Calculated properties

When monoclinic Mg$_2$La$_2$N$_2$SO (Pm) is calculated with DFT-r2SCAN (remark: doubtful: the cell and its end members may not have kept one structure), the energy relative to the composition-weighted average of MgLaNO and MgLaNS in their Pmc21 forms is 70.98 meV/atom. When Cs3Rb2AuBi2 (R-3m) is calculated with DFT-HSE06, the atomic volume is 46 Å^3/atom. When a neutral O interstitial ($\mathrm{O_{i}}$) in trigonal SnPt$_3$SSe$_7$ (P3m1) (48-atom cell) is calculated with rVV10, the average DOS within approximately ±0.4 eV of the Fermi level is 0.220 states/eV per atom. We ran WC on a neutral vacant Ga site (VGa) in rhombohedral ordered Ga$_{0.5}$Al$_{0.5}$Bi (R3m) (28-atom cell) and found that its average DOS within approximately ±0.4 eV of the Fermi level is 0.325 states/eV per atom. When a Ga-on-Ta substitution (GaTa) in L12 TaCo$_3$ (1 in 8) is calculated with r²SCAN+SOC, the average DOS within approximately ±0.4 eV of the Fermi level is 0.911 states/eV per atom. When trigonal Ti$_2$AgAl$_3$(11-20) surface (P3m1) (8.7 Å film) is calculated with DFT-r2SCAN, the average nearest-neighbour interatomic distance is 2.718 Å, the film thickness measured between the outermost atomic centers is 7.177 Å and the shortest interatomic distance is 2.647 Å. When a sheet of Sc2O2ClBr is calculated with DFT-PBEsol (remark: doubtful), the electron affinity χ is 4.1 eV. When an Y-on-La substitution (YLa) in orthorhombic LaInOSe$_2$ (Aem2) (1 in 8) is calculated with MS0 (remark: doubtful: it includes the strain energy of another functional's geometry), the substitutional energy is 0.3 eV.